According to r²SCAN+rVV10, C6H6NO6PZn (P21/m) has an exfoliation energy of 26.2 meV/Å², an exfoliation energy of 37 meV/atom, an exfoliation energy without relaxing the layer of 31.9 meV/Å² and a layer ionisation energy of 5.86 eV.
At the DD-RSH-CAM level, a molybdenum monovacancy (V_Mo) in magnesium telluromolybdate (MgMoTeO₆) (P2₁2₁2) shows a transition level above valence band (+2/0) of 1.99 eV, a transition level below conduction band (+2/0) of 3.25 eV, a transition level above valence band (0/-2) of 2.20 eV, a transition level below conduction band (0/-2) of 3.04 eV, a transition level above valence band (-2/-6) of 3.58 eV and a transition level below conduction band (-2/-6) of 1.66 eV.
At the r2SCAN meta-GGA level, the (010) facet of Y₄In₂O (P2₁/m) (top layer half a plane of Y, then Y₂In₂O) shows a work function of 2.68 eV.
According to r²SCAN+rVV10, Te and Zr on each other's sites in ZrTe5 (Cmcm) (charge: 0) has an energy to exchange two nearby atoms of 2.46 eV.
At the r²SCAN+rVV10 with HSE06 band edges level, an arsenic monovacancy (V_As) in CuAu-ordered InAlAs₂ (remark: further charges may be stable) shows a zero phonon line (hole capture at charge -1) of 1.07 eV, a relaxation energy (hole capture at charge -1) of 0.63 eV, a mean phonon energy (hole capture at charge -1) of 15 meV, a lower bound on the Huang Rhys factor (hole capture at charge -1) of 41.4, a classical barrier to nonradiative capture (hole capture at charge -1) of 0.08 eV and an emission peak if radiative (hole capture at charge -1) of 0.44 eV.
At the DD-RSH-CAM level, molybdenum replacing vanadium (Mo_V) in palmierite-type barium orthovanadate shows a transition level above valence band (+1/0) of 5.20 eV and a transition level below conduction band (+1/0) of 2.02 eV.
At the r²SCAN with HSE06 band edges level, Fe on Ga's site in InGa7As8 (F-43m) (site 24g at 0.0 0.25 0.25, in the growth that favours it most) shows a formation energy with Fermi level at valence band top (charge +1) of 1.30 eV, a formation energy with Fermi level at valence band top (charge 0) of 0.85 eV, a formation energy with Fermi level at valence band top (charge -1) of 1.46 eV and a formation energy with Fermi level at valence band top (charge -2) of 2.99 eV.
According to HSE06 hybrid DFT, the (010) facet of LaMgB₃O₇ (Cmme) (top layer half a plane of LaO, then BO, from the bulk band edges) has an ionization energy of 5.88 eV.
At the r2SCAN meta-GGA level, the (011̄2) facet of Ca₄RuO₆ (R3̄c) (top layer O, then 2 Ca, from the bulk band edges) shows an ionization energy of 3.72 eV.
According to HSE06 hybrid DFT, a disordered solid solution of ZrSe₁.₅S₁.₅ (P2₁/m) has a computed band gap of 1.60 eV.
At the r²SCAN with HSE06 band edges level, Mn on Nd's site in NdBi2O4Br (P4/mmm) (remark: further charges may be stable) shows an emission width at 300 K (electron capture at charge +3) of 0.58 eV.
According to HSE06 hybrid DFT, zirconium replacing lanthanum (Zr_La) in La₂Ag₂O₂TeSe (P4mm) (Wyckoff position 1b at (0.5, 0.5, 0.6)) has a transition level above valence band (+1/0) of 1.78 eV and a transition level below conduction band (+1/0) of 0.26 eV.
According to r2SCAN meta-GGA, a disordered solid solution of BeS₁₋ₓSeₓ (x = 0.892) (F4̄3m) has a formation energy of -0.96 eV per atom.
According to HSE06 hybrid DFT, germanium on the oxygen site (Ge_O) in Sr₃GeO (Pnma) has a transition level above valence band (+1/0) of 0.43 eV, a transition level below conduction band (+1/0) of 0.31 eV, a transition level above valence band (0/-1) of 0.46 eV, a transition level below conduction band (0/-1) of 0.27 eV, a transition level above valence band (-1/-2) of 0.71 eV and a transition level below conduction band (-1/-2) of 0.02 eV.
According to r2SCAN meta-GGA, the (001) facet of Sc₄CSb₂ (I4/mmm) (top layer Sc, then Sb) has a tensile surface stress averaged over directions of 0.4 N/m.
At the r²SCAN+rVV10 with HSE06 band edges level, N on Te's site in SrCaTeSe (R3m) (remark: further charges may be stable) shows a transition level above valence band (0/-1) of 0.66 eV and a transition level below conduction band (0/-1) of 1.75 eV.
At the HSE06 hybrid DFT level, Al migration by the interstitial mechanism in ZnS (zinc-blende, charge +1) (remark: this method missed its lab check) shows a migration barrier (in all three dimensions) of 0.77 eV.
According to r²SCAN with HSE06 band edges, iron replacing copper (Fe_Cu) in YCuSe₂ (P2/m) has an emission width at 300 K (hole capture at charge 0) of 0.30 eV.
At the HSE06 hybrid DFT level, a sulfur–tellurium defect pair (S_As–Te_As) in CuAu-I ordered InGaAs₂ (P4̄m2) (alloy with ordered site occupancy) shows a binding energy (positive if they attract) (Fermi level at the valence band's top) of -0.24 eV, a binding energy (positive if they attract) (Fermi level at mid-gap) of -0.24 eV, a binding energy (positive if they attract) (Fermi level at the conduction band's bottom) of -0.24 eV and a binding energy (positive if they attract) (between neutral defects) of -0.24 eV.
According to r2SCAN meta-GGA, a neutral boron monovacancy (V_B) in Sr₆YRh(BO₃)₆ (R3̄) (B-rich conditions) has a formation energy of 8.63 eV.
At the r²SCAN+rVV10 level, MgCdZn₂Te₄ (I4̄2m) shows a computed least direct gap of 1.82 eV and a computed band gap with spin-orbit coupling of 1.55 eV.
According to r2SCAN meta-GGA, the (0001) facet of BaPd₃Cu₂ (P6/mmm) (top layer 3 Pd, then BaCu₂) has a work function of 5.10 eV.
According to r²SCAN with HSE06 band edges, Te vacancy in Cu2Al2TeSe3 (C2) (in the growth that favours it most) has a formation energy with Fermi level in mid gap of 2.71 eV.
At the r2SCAN meta-GGA level, the (101) facet of tantalum phosphide (TaP) (I4₁md) (top layer half a plane of P, then Ta) shows a work function of 4.73 eV.